Simulation summary

Q: What does HSE give for oxygen vacancy with incorporated hydrogen near the interface between amorphous Al₂O₃ and the amorphous In₃GaZn₂O₈ beneath it (0.4 Å into the amorphous Al2O3 from interface 2) (remark: one site in one model; a nearby site is lower; a lower state of another sort isn't counted; includes a wider rearrangement of the stack; a lower structure may be missing; not checked against measurements)?
A: The binding energy (positive if bound) relative to interstitial H 5.8 Å into the amorphous Al₂O₃, Fermi level at the CBM of amorphous In₃GaZn₂O₈ is -0.19 eV.